formula  symmetry  method  log moment slope with log volume  hydrostatic bulk modulus [GPa]
Cr-Rh compound CrRh  No. 51  DFT-r2SCAN  1.47  177